We ran HISS on the vacancy–silver complex (V_Zn–Ag_Zn) in wurtzite ZnO (μ_tot(q = -1) = 0 μB, μ_tot(q = -2) = 1 μB) (remark: this method missed its lab check) and found that its (−/2−) level relative to the valence band maximum is 1.36 eV and its (−/2−) level's depth below the conduction band minimum is 2.10 eV. We ran PBE0-D4//rev-vdW-DF2 on the sublimation Al2(C17H32N3)2(OMe)2(Me)2(s) → Al2(C17H32N3)2(OMe)2(Me)2(g) (C17H32N3 has SMILES CCN(CC)C(=NC1CCCCC1)[N-]C1CCCCC1) (crystalline molecular solid, C2/c symmetry, primitive-cell Z = 2) (remark: the same calculation in rev-vdW-DF2 missed its lab check on differences between like compounds) and found that its sublimation energy at 0 K without ZPE is 169.3 kJ/mol, its sublimation enthalpy ΔH_sub at 298 K is 169.2 kJ/mol and its change in D4 dispersion energy on sublimation (static, gas minus crystal) is 207.2 kJ/mol. We ran HSE on F on Se's site in MgZnSe2 (space group P-4m2) (an ordered alloy) (remark: this method missed its lab check) and found that its most positive thermodynamically stable charge state is 1 e and its lower limit of the stable charge states is -1 e. We ran LAK on r²SCAN geometries on a Zn atom (neighbours O at 1.95, 1.99 and 2.03 Å; H at 1.65 Å; nearest metal Ga at 2.74 Å; 1.65 Å from the defect) at an O vacancy with one H 2.1 Å away (charge -1; as H on metal; the missing O was bonded to 2 Ga and 1 Zn; the metals nearest to the vacant site are Ga at 1.4 Å, Ga at 1.4 Å, Zn at 1.9 Å, Ga at 3.8 Å and In at 3.8 Å) in amorphous InGaZnO4 with a low mass density of 5.24 g cm⁻³ (remark: such values missed their lab check; a learned potential made the glass; metals trap two of the electrons, and in HSE06 such forms are almost never as stable as charge +1) and found that its ⁶⁷Zn C_Q is 16.1 MHz and its EFG asymmetry parameter η is 0.83. We ran harmonic transition-state theory on RPBE//rev-vdW-DF2 on the reaction AlCpI2* → AlI2* + (Cp)* on Al-terminated NiAl(100) (remark: an adsorbate's ring lies on the surface, and has nearly left its metal) and found that its log10(kf/s⁻¹) at 200 °C is 13.0, its log10(kf/s⁻¹) at 300 °C is 13.1 and its log10(kf/s⁻¹) at 400 °C is 13.1. We ran transition-state theory on r²SCAN+rVV10 on the reaction Hf-N + HCl → Hf-Cl + H-N of one molecule with one Hf-N bond in Hf2Si2O5N2 in non-crystalline form (at one Hf–N bond (2.12 Å) chosen for its low-lying transition state, where the attacked Hf has 3 O and 2 N neighbors and the leaving N has 1 Si and 2 Hf, at 99° and 135° to the bond) (remark: not checked against measurements; a learned potential made the glass; may be several orders of magnitude too high; the search is unsure in glasses with a metal; the attacked bond doesn't fully break; no tunnelling or back reaction) and found that its log10 of the rate constant in s⁻¹ from the pre-reaction complex at 25 °C is 6.3 and its lg r at 25 °C (reaction frequency r per bond in s⁻¹, gas uptake equilibrated at 1 bar) is -6.3. We ran DD-PBE0 on HSE06 geometries on the vacancy–tin complex (V_P–Sn_In) in zinc-blende InP (charge +1, spin 1/2, about Cs symmetry, nucleus: P with 3 In at 2.56 to 2.57 Å and 1 Sn at 2.61 Å, 4.91 Å from the atom with the most spin, mean of 2 alike) (remark: this charge is never the stable one) and found that its net spin within the atom's Voronoi cell is 0.050 electrons. We ran rev-vdW-DF2//r²SCAN+rVV10 on the reaction TiCl4 → TiCl3* + Cl* (dissociative adsorption) on clean m-ZrO2(-111) (slab area 1.33 nm² per cell) (remark: not checked against measurements) and found that its E_ads before reaction (negative = bound) is -2.63 eV, its product energy relative to the isolated reactants is -2.57 eV and its reaction energy referenced to the separated reactants, for the most favorable site found is -2.68 eV. When a t-HfO2 (101) slab in vacuum (P42/nmc, 8 cation layers) (orientation given for a 3.6 × 3.6 × 5.2 Å bulk cell, each surface carrying 4 adsorbed H2O per 45 Å²) is calculated with one-shot HSE06 on r²SCAN+rVV10 orbitals and geometries (remark: this method missed its lab check; it may have no barrier to the lower form; sensitive to the arrangement of H; only metastable; the k-mesh can miss a band edge), the ionisation energy from the bulk band edge (mean of both faces) is 6.40 eV. When Ni (Fm-3m) is measured, the work function is 5.35 eV. We ran RPBE on rescaled PBEsol geometries on the (553) face of Ni (space group Fm-3m) (vicinal to (111), no surface reconstruction) (remark: not checked against measurements) and found that its work function φ is 4.59 eV. We ran rev-vdW-DF2 on the band of the O-H stretch of weakly hydrogen-bonded OH bonded to Si (the 3rd highest in wavenumber of 3 such; one mode per cell) at the reacting site after the step O-H* + HfI4 → O-HfI3* + HI on α-cristobalite SiO2(101) with 4.9 single silanols per nm² (1.6 nm² cell) (remark: the product may have lower forms) and found that its average bond length for the stretching mode is 0.982 Å. When the reactant complex of the gas-phase protolysis Sn(CH3O)3(CH3) + CH3OH → Sn(CH3O)4 + CH4 (singlet) is calculated with ωB97M-V//ωB97X-D3(BJ) (remark: not checked against measurements), the relative enthalpy ΔH at 298 K (isolated reactants taken as zero) is -43.9 kJ/mol. When the etch step H(g) → H (on the site's neighbour Si), with none of the surface's bonds parted (the first reaction of H• near the Ge-Si back bond of (*Ge)(*Si)GeH2; once the site has reacted with 1 H2) on hydrogen-passivated Si0.5Ge0.5(100)-2×1 surface with a single H bonded to every dimer atom (near the site: one Si that starts bonded to Si at 2.35, Si at 2.37, Si at 2.38 and Ge at 2.39 Å, 1.22 nm² cell) is calculated with r²SCAN+rVV10 (remark: this method missed its lab check on barriers; another bond may react more easily; no saddle was found; one random arrangement of the alloy; semilocal DFT tends to lower or remove radicals' barriers), the energy barrier measured from the path's initial state is 0.00 eV. We ran HSE on the iron–aluminum complex (Fe_Ga–Al_Ga) in wurtzite GaN (charge 0, spin 5/2, about C1 symmetry, nucleus: Ga with 4 N at 1.94 to 1.96 Å, 3.17 Å from the atom with the most spin) and found that its ⁶⁹Ga quadrupole coupling constant is 3.99 MHz, its EFG asymmetry parameter η is 0.20, its net spin within the atom's Voronoi cell is 0.008 electrons, its net s-electron spin within the atom's projector augmented-wave sphere is 0.002 electrons, its net p-electron spin within the atom's projector augmented-wave sphere is 0.004 electrons and its d-orbital spin population in the atom's PAW sphere is 0.003 electrons. We ran RPBE ΔSCF on r²SCAN+rVV10 geometries on a Cl atom (in Cl3Hf; bonded to Hf, and to W of the surface) of reacted HfCl4 (split into Cl3Hf (on O and W) and Cl (on W)) on W(110)-(2×1)-O (θ = 1/2, 3-fold hollow sites) (coverage = 0.88/nm2) (remark: not checked against measurements; other products may be lower) and found that its BE(Cl 2p3/2) + Φ(adsorbate-free surface) − BE(Cl 2p3/2, Cl bonded to Hf in HfCl4 gas) is -2.10 eV. We ran HSE on In replacing Al near the interface of an amorphous Al2O3 layer on amorphous InGaZnO4 (a-Al2O3 side, 1.4 Å from interface 2, site with 4 O nearest neighbors) (remark: one site in one model) and found that its integrated spin density in charge state 0 is 0.00 μB, its d(In–O), shortest bond of the In atom, q = 0 is 2.002 Å and its IAO charge of the In atom, charge state 0 is 1.26 e. We ran ωB97X-D3(BJ) on an intermediate of the gas-phase silylation Pt(CH3)2(cod) + Si2Cl6 → Pt(SiCl3)(CH3)(cod) + SiCl3CH3 (singlet, whose only reacting bonds are the old Pt-C and the new Pt-Si; cod: 1,5-cyclooctadiene) and found that its r_Pt–C (bond cleaved in the reaction) is 2.10 Å, its Mayer bond order (MBO) of the Pt–C bond cleaved during the reaction is 1.13, its internuclear distance R(Si-Si) of the bond that undergoes scission is 3.32 Å, its Mayer bond order of the Si-Si bond cleaved in the reaction is 0.08, its Pt-Si bond distance (bond that forms during the reaction) is 2.30 Å and its MBO of the Pt–Si bond that forms in the reaction is 0.85. We ran r²SCAN on an ordered alloy with Ag on 1 of 16 Cu sites in Cu (space group Fm-3m) (neutral Cu15Ag cell of symmetry Im-3m, in tension along [110], other stresses relaxed) and found that its ε_trans along [001] at ε_axial = +8.8% is -8.5 % and its ε_trans along [001] at ε_axial = +10% is -10.2 %. We ran harmonic transition-state theory on optB88-vdW//rev-vdW-DF2 on the reaction Rh(acac)(cod)* → Rh(acac)* + cod* on Rh(211) precovered with 7.9 NH per nm² (1.78 nm² cell, acac: acetylacetonate, cod: 1,5-cyclooctadiene) (remark: the same calculation in rev-vdW-DF2 missed its lab check on clean surfaces' barriers; the surface itself rearranges; the path may rise further; only an estimate, as no saddle converged; may be too fast, as any rise to the separated fragments isn't counted) and found that its log10(kf/s⁻¹) at 200 °C is -4.5, its log10(kf/s⁻¹) at 300 °C is -1.6, its log10(kf/s⁻¹) at 400 °C is 0.5 and its decadic logarithm of the reactive sticking coefficient at 300 °C in the absence of blocking by the layer is -6.0. When HCN adsorbed on Ir(100) is calculated with r²SCAN+rVV10//rev-vdW-DF2 (remark: the same calculation in rev-vdW-DF2 missed its lab check), the E_ads (negative if bound) is -2.52 eV and the ΔEf (vs. CH4(g), NH3(g), H2(g)) is 1.07 eV. We ran r²SCAN+rVV10//rev-vdW-DF2 on CH2NH(a) → CH2(a) + NH(a), RuAl(110), Al/Ru termination (remark: not checked against measurements; the slab's lower magnetic state isn't used) and found that its ΔE_rxn (species adsorbed separately) is -0.52 eV. When the first transition state in the aqueous cleavage of the Si-N bond of Si(NH2)3-NH2 (a cluster model of silicon nitride) by OH⁻ (no further explicit waters, etchant at 1 mol/L, associative path; at this point: Si-O forms) is calculated with B3LYP-D4/C-PCM, the Si–N_LG distance (LG: leaving group) is 1.744 Å, the unsigned wavenumber of the imaginary mode is 164 1/cm, the bond-forming Si–O distance is 2.516 Å and the angle between the forming bond and the leaving-group bond is 79 degrees. We ran r²SCAN molecular dynamics on one impact of a neutral 25 eV O atom on rearranged form of amorphous Si3N4 with NH2 and NH (incident along the normal, on a line that passes 1.12 Å from N 4.2 Å below the top and 0.41 Å from Si 5.2 Å below the top, slab at 0 K, depths below the host's highest atom, negative above it) (remark: one trajectory, not a mean; a learned potential made the glass) and found that its instantaneous separation r between the projectile and its nearest neighbour at 0.5 fs is 2.87 Å, its instantaneous separation r between the projectile and its nearest neighbour at 4.1 fs is 2.49 Å, its instantaneous separation r between the projectile and its nearest neighbour at 7.8 fs is 2.21 Å, its instantaneous separation r between the projectile and its nearest neighbour at 11.4 fs is 2.11 Å, its instantaneous separation r between the projectile and its nearest neighbour at 15 fs is 2.20 Å and its instantaneous separation r between the projectile and its nearest neighbour at 18.6 fs is 2.25 Å. When V_O near the a-ZrO2/a-SiO2 interface (0.3 Å from interface 2 in a-SiO2, coordinated by 1 Si and 2 Zr) is calculated with HSE (remark: one site in one model; one charge is only metastable; includes a wider rearrangement of the stack; this method missed its lab check), the thermodynamic charge-state transition energy (+2/+1) measured from the valence band top of amorphous ZrO2 is 5.28 eV, the depth of the (+2/+1) defect level below the conduction band edge of amorphous ZrO2 is -0.21 eV, the thermodynamic charge-state transition energy (+2/+1) measured from the valence band top of amorphous SiO2 is 5.74 eV and the depth of the (+2/+1) defect level below the conduction band edge of amorphous SiO2 is 1.73 eV.